DFT results

| formula | symmetry | method | result |
|---|---|---|---|
| tetragonal Ti3P | I-4 | r2SCAN | intraband plasma frequency 1.44 eV; v_F,rms 1.38 ×10⁵ m/s; resistivity–mean free path product (ρλ) 35.8 ×10⁻¹⁶ Ω m²; minimum plasma energy ħω_p 1.30 eV; ħω_p (max) 1.68 eV; ρ × λ (best axis) 27.2 ×10⁻¹⁶ Ω m² |
| monoclinic CuHgZrI6 | Cm | r2SCAN+rVV10 | DOS at E_F with SOC 0.16 per eV per atom |
| Rb2ReF6 | P-3m1 | r2SCAN shifted to the HSE06 gap | static refractive index n(0) 1.53; electronic part of the relative permittivity (ε_el) 2.34; real refractive index (589 nm) 1.54; birefringence Δn at long wavelengths 0.022; 589 nm birefringence 0.023; Abbe number 74 |
| cubic YZr7 | Fm-3m | r2SCAN | DOS at the Fermi level 1.49 per eV per atom |
| triclinic C13H8CuN4O6 | P-1 | r2SCAN+rVV10 | formation energy -0.28 eV per atom |
| tetragonal Ti4VN4 | I4/m | r2SCAN | second-order elastic constant C11 411 GPa; second-order elastic constant C12 96.9 GPa; second-order elastic constant C13 135 GPa; second-order elastic constant C33 492 GPa; second-order elastic constant C44 145 GPa; second-order elastic constant C66 169 GPa |
| CuIn5Se8 | C2 | r2SCAN+rVV10 | mean Bader atomic volume of copper 15.6 Å3; mean Bader atomic volume of indium 21.0 Å3; mean Bader atomic volume of selenium 32.9 Å3 |
| trigonal TlCdPuCl6 | P-31c | r2SCAN+rVV10 | closest Cd–Cl contact distance 2.63 Å; closest Pu–Cl contact distance 2.73 Å; closest Tl–Cl contact distance 3.15 Å |